Computed values

1. Cu2 Ge1 Hg1 Se2 Te2 in C2, In_Hg defect, 1 in 4: PET-OMAD-S (machine-learned potential) ΔE_sub -0.22 eV
2. TlF (thallium monofluoride) in Pmmn, (010) slab, 8.9 Å film: HSE06 calculated Eg (direct) 4.811 eV
3. Al5 As7 In2 in R3m, Zn_In defect (site 1 of 2), 1 in 6: r²SCAN+rVV10 (remark: doubtful: it includes the strain energy of another functional's geometry) ΔE_sub 0.52 eV
4. Ag1 Ca1 Sb1 in Pnma, (010) slab, 4.6 Å film: HSE06 calculated bandgap energy 1.00 eV
5. Na2 O4 P1 Tl1 in I-42m: PBEsol (remark: doubtful) reciprocal of the direction-averaged inverse hole effective mass 0.862 m0
6. Ag2 As1 Ba2 Sb1 in P-6m2, Ge_As defect, 1 in 4: PBEsol ΔE_sub 1.12 eV
7. Ti1 V2 in Fd-3m, Ta_Ti defect, 1 in 8: r²SCAN cell length a 7.091 Å, avg. dopant–NN distance (16 neighbors) 2.972 Å, ΔV/V (per-atom volumes) -0.039 %
8. Ni8 Sb1 in I4/mmm, (100) slab, 11.3 Å film: HSE12s (remark: doubtful: it includes the strain energy of another functional's geometry) surface energy 0.11 J/m²
9. Mn3 Mo1 Ti2 in P4/mmm, (110) slab, 6.2 Å film: PBEsol surface energy 3.01 J/m²
10. Mo3 S5 Se5 W2 in Cm, neutral V_Se defect (site 5 of 5), 30-atom cell, from the pure elements: r²SCAN+rVV10 E_f 2.88 eV
11. ordered Sn0.5Ge0.25Si0.25 in Pm: HSE12s electronic DOS in a window of about ±0.4 eV centered on the Fermi energy 0.044 states/eV per atom
12. Bi2Te3-type In2Te3 in R-3m: r²SCAN+D3(BJ) cell length a 4.267 Å, unit cell dimension c 29.34 Å; vs expt.: a = 4.27, c = 29.65 Å (tetradymite type, high-pressure phase)
13. Ag1 Al1 Ba1 H6 in F-43m, (110) slab, 10.8 Å film: PBEsol calculated Eg (direct) 0.703 eV
14. S4 V5 in I4/m, P_S defect, 1 in 12: r²SCAN electronic DOS in a window of about ±0.4 eV centered on the Fermi energy 0.588 states/eV per atom
15. Hf1 Ni9 Si2 in P4/mmm, neutral V_Ni defect (site 2 of 4), 48-atom cell: PBEsol electronic DOS in a window of about ±0.4 eV centered on the Fermi energy 0.568 states/eV per atom
16. LiO3 (lithium ozonide) in Imm2, (010) slab, 12.4 Å film: r²SCAN electronic DOS in a window of about ±0.2 eV centered on the Fermi energy 0.192 states/eV per atom
17. Hf2AlC MAX phase: TM calculated bandgap energy 0.00 eV
18. Ca3 O12 Sn4 Sr1 in Pm, neutral V_O defect (site 3 of 8), 40-atom cell, from the pure elements: TM (remark: doubtful: it includes the strain energy of another functional's geometry) E_f 4.51 eV
19. Ti3In, (001) film, about 10 Å thick ({10-10} on the underlying hexagonal axes), with Al for the outermost In: PBEsol electronic DOS in a window of about ±0.2 eV centered on the Fermi energy 1.169 states/eV per atom
20. C5 W3 Zr3 in Cm: MACE-MPA-0 (machine-learned potential) modulus of rigidity (Hill average) 138.4 GPa, VRH-averaged elastic modulus E 349.6 GPa, isotropic Poisson ratio (VRH) 0.263
21. Ba3SSe2 in P-3m1, neutral Se vacancy, 24-atom cell: r²SCAN (remark: doubtful: the moment doesn't fit the electron count, so bands are partly filled on this k-mesh) total magnetic moment per cell 1.087 Bohr magnetons, largest on-site spin moment 0.014 Bohr magnetons
22. Hf1 Mg2 O4 in C2/m, (010) slab, 8.2 Å film: r²SCAN surface energy 1.65 J/m²
23. Bi1 Li1 Sr1 in Pnma, neutral Bi_i defect, 24-atom cell, from the pure elements: PBEsol E_f 2.40 eV
24. Hf2PtSe4Te2, neutral Pt-on-Se antisite (site 3 of 4) in a sheet, 27-atom cell, from the pure elements: WC (remark: doubtful: it includes the strain energy of another functional's geometry) E_f 1.82 eV